{"formula": "Sr5Ga2N4", "sg": "Cmce, #64", "xc": "r2SCAN", "⟨V_Bader⟩(Sr) [Å³]": 20.2, "⟨V_Bader⟩(Ga) [Å³]": 22.8, "⟨V_Bader⟩(N) [Å³]": 19.3}
{"formula": "Zr6VBi2", "sg": "P-62m", "xc": "r2SCAN", "⟨V_Bader⟩(Zr) [Å³]": 19.4, "⟨V_Bader⟩(V) [Å³]": 23.2, "⟨V_Bader⟩(Bi) [Å³]": 33.1}
{"formula": "YScRuPt", "sg": "P4mm, #99", "xc": "r2SCAN", "⟨V_Bader⟩(Y) [Å³]": 14.0, "⟨V_Bader⟩(Sc) [Å³]": 10.2, "⟨V_Bader⟩(Ru) [Å³]": 24.1, "⟨V_Bader⟩(Pt) [Å³]": 25.9}
{"formula": "Ti3Mn2Ir", "sg": "P4/mmm", "xc": "r2SCAN", "⟨V_Bader⟩(Ti) [Å³]": 9.6, "⟨V_Bader⟩(Mn) [Å³]": 16.2, "⟨V_Bader⟩(Ir) [Å³]": 21.1}
{"formula": "Fe2TaIn", "sg": "Fm-3m, #225", "xc": "r2SCAN", "⟨V_Bader⟩(Fe) [Å³]": 13.7, "⟨V_Bader⟩(Ta) [Å³]": 15.9, "⟨V_Bader⟩(In) [Å³]": 16.7}
{"formula": "PS2", "sg": "P21, #4", "xc": "r²SCAN+rVV10", "⟨V_Bader⟩(P) [Å³]": 17.2, "⟨V_Bader⟩(S) [Å³]": 24.8}
{"formula": "LaIrGeSi2", "sg": "I4mm, #107", "xc": "r2SCAN", "⟨V_Bader⟩(La) [Å³]": 20.7, "⟨V_Bader⟩(Ir) [Å³]": 24.9, "⟨V_Bader⟩(Ge) [Å³]": 19.2, "⟨V_Bader⟩(Si) [Å³]": 14.6}
{"formula": "Sc3Pd2", "sg": "P4/mmm, #123", "xc": "r2SCAN", "⟨V_Bader⟩(Sc) [Å³]": 14.4, "⟨V_Bader⟩(Pd) [Å³]": 26.0}
{"formula": "Sc8Sb3PTe4", "sg": "R-3m, #166", "xc": "r2SCAN", "⟨V_Bader⟩(Sc) [Å³]": 12.2, "⟨V_Bader⟩(Sb) [Å³]": 37.6, "⟨V_Bader⟩(P) [Å³]": 30.8, "⟨V_Bader⟩(Te) [Å³]": 38.5}
{"formula": "KBPO4F", "sg": "Cc, #9", "xc": "r2SCAN", "⟨V_Bader⟩(K) [Å³]": 19.6, "⟨V_Bader⟩(B) [Å³]": 1.1, "⟨V_Bader⟩(P) [Å³]": 2.8, "⟨V_Bader⟩(O) [Å³]": 15.8, "⟨V_Bader⟩(F) [Å³]": 15.1}
{"formula": "ordered In0.75Al1.25O3", "sg": "Ia-3d, #230", "xc": "r2SCAN", "⟨V_Bader⟩(In) [Å³]": 11.3, "⟨V_Bader⟩(Al) [Å³]": 3.4, "⟨V_Bader⟩(O) [Å³]": 13.0}
{"formula": "C7H3Br2N", "sg": "C2/m, #12", "xc": "r²SCAN+rVV10", "⟨V_Bader⟩(C) [Å³]": 10.3, "⟨V_Bader⟩(H) [Å³]": 6.5, "⟨V_Bader⟩(N) [Å³]": 24.5, "⟨V_Bader⟩(Br) [Å³]": 32.2}
{"formula": "Fr5Br4F", "sg": "I4, #79", "xc": "r²SCAN+rVV10", "⟨V_Bader⟩(Fr) [Å³]": 45.1, "⟨V_Bader⟩(Br) [Å³]": 47.5, "⟨V_Bader⟩(F) [Å³]": 21.1}
{"formula": "YFe2Co2B", "sg": "Cmm2, #35", "xc": "r2SCAN", "⟨V_Bader⟩(Y) [Å³]": 14.2, "⟨V_Bader⟩(Fe) [Å³]": 13.5, "⟨V_Bader⟩(Co) [Å³]": 13.3, "⟨V_Bader⟩(B) [Å³]": 9.2}
{"formula": "Rh3Bi12Cl2", "sg": "Fddd, #70", "xc": "r²SCAN+rVV10", "⟨V_Bader⟩(Rh) [Å³]": 19.9, "⟨V_Bader⟩(Bi) [Å³]": 29.7, "⟨V_Bader⟩(Cl) [Å³]": 30.2}
{"formula": "Sr2Fe2OS2F2", "sg": "I4/mmm", "xc": "r2SCAN", "⟨V_Bader⟩(Sr) [Å³]": 16.6, "⟨V_Bader⟩(Fe) [Å³]": 10.4, "⟨V_Bader⟩(O) [Å³]": 12.1, "⟨V_Bader⟩(S) [Å³]": 26.2, "⟨V_Bader⟩(F) [Å³]": 13.6}
{"formula": "Rb2Cu2PuSe4", "sg": "C2/m, #12", "xc": "r²SCAN+rVV10", "⟨V_Bader⟩(Rb) [Å³]": 27.3, "⟨V_Bader⟩(Cu) [Å³]": 14.3, "⟨V_Bader⟩(Pu) [Å³]": 19.8, "⟨V_Bader⟩(Se) [Å³]": 32.3}
{"formula": "MnFeIr2", "sg": "P4/mmm, #123", "xc": "r2SCAN", "⟨V_Bader⟩(Mn) [Å³]": 9.5, "⟨V_Bader⟩(Fe) [Å³]": 9.6, "⟨V_Bader⟩(Ir) [Å³]": 17.5}
{"formula": "Y2RhIr", "sg": "P4/mmm", "xc": "r2SCAN", "⟨V_Bader⟩(Y) [Å³]": 14.1, "⟨V_Bader⟩(Rh) [Å³]": 24.9, "⟨V_Bader⟩(Ir) [Å³]": 26.7}
{"formula": "Hf6Co5Rh", "sg": "C2/m, #12", "xc": "r2SCAN", "⟨V_Bader⟩(Hf) [Å³]": 13.9, "⟨V_Bader⟩(Co) [Å³]": 17.6, "⟨V_Bader⟩(Rh) [Å³]": 20.5}
{"formula": "SrPd2SnSi", "sg": "P4/nmm", "xc": "r2SCAN", "⟨V_Bader⟩(Sr) [Å³]": 18.1, "⟨V_Bader⟩(Pd) [Å³]": 22.5, "⟨V_Bader⟩(Sn) [Å³]": 23.7, "⟨V_Bader⟩(Si) [Å³]": 16.4}
{"formula": "Rb3PbF7", "sg": "Cm, #8", "xc": "r2SCAN", "⟨V_Bader⟩(Rb) [Å³]": 26.6, "⟨V_Bader⟩(Pb) [Å³]": 12.5, "⟨V_Bader⟩(F) [Å³]": 16.7}
{"formula": "Cu3Ga2(SeO3)6", "sg": "P21/c, #14", "xc": "r²SCAN+U", "⟨V_Bader⟩(Cu) [Å³]": 10.4, "⟨V_Bader⟩(Ga) [Å³]": 7.1, "⟨V_Bader⟩(Se) [Å³]": 14.8, "⟨V_Bader⟩(O) [Å³]": 13.7}
{"formula": "Bi2N2Se3", "sg": "P-1, #2", "xc": "r²SCAN+rVV10", "⟨V_Bader⟩(Bi) [Å³]": 26.3, "⟨V_Bader⟩(N) [Å³]": 17.7, "⟨V_Bader⟩(Se) [Å³]": 35.8}